Calculated properties

crystal & system & theory & remark & quadrupole coupling C_Q of ⁶⁷Zn [MHz] & field-gradient asymmetry η \\
\hline
low-density amorphous InGaZnO4 (5.24 g/cm³) & Zn atom (neighbours O at 1.86 and 1.97 Å; H at 1.57 Å; nearest metal Ga at 2.99 Å; 1.57 Å from the defect) at an O vacancy holding one H (charge -1; as H on metal; the missing O was bonded to 1 In and 2 Zn; nearest metals In at 1.7 Å, Zn at 1.8 Å, Zn at 1.9 Å, Zn at 2.5 Å and Zn at 3.2 Å) & HSE06 on r²SCAN geometries & such values missed their lab check; a learned potential made the glass; metals trap two of the electrons, and in HSE06 such forms are almost never as stable as charge +1 & 52.8 & 0.57 \\